First-principles data

PBE0-D3(BJ) run on gas-phase reaction GeMe4 + H2S → GeMe3(SH) + CH4 (remark: not checked against measurements) finished: heat of reaction at 298 K (ΔH, negative if exothermic) = -72.6 kJ mol⁻¹, reaction entropy at 298 K and 1 bar = 9 J/(mol K)
optB88-vdW//PBE0-D3(BJ) run on gas-phase reaction Si3H8 → SiH3SiHSiH3 + H (remark: not checked against measurements) finished: ΔH_rxn at 298 K = 354.9 kJ mol⁻¹
PBE0-D3(BJ) run on gas-phase reaction TiCp2Me2 + HF → TiCp2MeF + CH4 (remark: not checked against measurements) finished: heat of reaction at 298 K (ΔH, negative if exothermic) = -190.7 kJ mol⁻¹, reaction entropy at 298 K and 1 bar = 4 J/(mol K)
PBE0-D3(BJ) run on the gas-phase reaction AlClF2 → AlF2 + Cl (remark: not checked against measurements) finished: ΔH_rxn at 298 K = 471.9 kJ mol⁻¹, reaction entropy at 298 K and 1 bar = 132 J/(mol K)
optB88-vdW//PBE0-D3(BJ) run on gas-phase reaction Al(N(CH3)2)2(dmap) → Al(CH3N(CH2)CH2CH(CH3)O)(N(CH3)2) + HN(CH3)2, dmap: 1-dimethylamino-2-propoxide (remark: not checked against measurements) finished: ΔH_rxn at 298 K = 188.9 kJ mol⁻¹
PBE0-D3(BJ)//ωB97X-D3(BJ) run on gas-phase ligand exchange between MoCl5 and Zn(C2H5)2 to form Mo(C2H5)Cl4 and Zn(C2H5)Cl (remark: not checked against measurements) finished: heat of reaction ΔH at 298 K = -101.7 kJ mol⁻¹
CCSD(T)//ωB97X-D3(BJ) run on gas-phase ligand exchange between ZrF4 and Si2H6 to form ZrHF3 and SiH3SiH2F (remark: not checked against measurements) finished: heat of reaction ΔH at 298 K = 104.1 kJ mol⁻¹
CCSD(T)//ωB97X-D3(BJ) run on gas-phase proton-transfer reaction RhCl(PF3)2 + HCOOH → Rh(HCOO)(PF3)2 + HCl (remark: the same calculation in ωB97M-V missed its lab check on transition metals' reaction enthalpies) finished: heat of reaction ΔH at 298 K = -29.5 kJ mol⁻¹
ωB97M-V//ωB97X-D3(BJ) run on the gas-phase reaction CoCp(CO) + Si(OH)2(OSiH3)2 → CoH(OSi(OH)(OSiH3)2)Cp(CO), second reactant: a molecular model of a geminal silanol; surface modeled: silica (remark: not checked against measurements) finished: heat of reaction ΔH at 298 K = 7.5 kJ mol⁻¹, reaction free energy ΔG at 100 °C and 1 bar = 92.0 kJ mol⁻¹, reaction free energy ΔG at 200 °C and 1 bar = 115.3 kJ mol⁻¹, reaction free energy ΔG at 300 °C and 1 bar = 138.5 kJ mol⁻¹, reaction free energy ΔG at 400 °C and 1 bar = 161.7 kJ mol⁻¹
CCSD(T)//PBE0-D3(BJ) run on gas-phase reaction WO2F2 → WOF2 + O (remark: not checked against measurements) finished: ΔH_rxn at 298 K = 678.9 kJ mol⁻¹
r2SCAN+rVV10//PBE0-D3(BJ) run on gas-phase reaction Ta(CH3)3Cl2 → Ta(CH3)Cl2 + C2H6 (remark: not checked against measurements; a ground state's spin is unsure) finished: ΔH_rxn at 298 K = 174.7 kJ mol⁻¹
PBE0-D3(BJ) run on gas-phase reaction CH3CH(CH3)NCHCH3 → CH3CHCH2 + CH3CHNH (remark: not checked against measurements) finished: ΔH_rxn at 298 K = 101.1 kJ mol⁻¹, reaction entropy at 298 K and 1 bar = 174 J/(mol K)
PW6B95-D3(BJ)//ωB97X-D3(BJ) run on Al(CH3)3 + SiH4 → Al(SiH3)(CH3)2 + CH4 (silylation, gas phase) (remark: not checked against measurements) finished: heat of reaction ΔH at 298 K = -7.8 kJ mol⁻¹
ωB97M(2)//PBE0-D3(BJ) run on gas-phase reaction Sr(C5Me5)2 + NH3 → Sr(C5Me5)(NH2) + C5Me5H (remark: not checked against measurements) finished: heat of reaction at 298 K (ΔH, negative if exothermic) = 133.6 kJ mol⁻¹
ωB97M(2)//PBE0-D3(BJ) run on gas-phase reaction Nb(NMe2)5 + HF → NbF(NMe2)4 + HNMe2 (remark: not checked against measurements) finished: heat of reaction at 298 K (ΔH, negative if exothermic) = -105.6 kJ mol⁻¹
r2SCAN-D4//ωB97X-D3(BJ) run on HfCl4 + SiHCl3 → Hf(SiCl3)Cl3 + HCl (silylation, gas phase) (remark: not checked against measurements) finished: heat of reaction ΔH at 298 K = 196.8 kJ mol⁻¹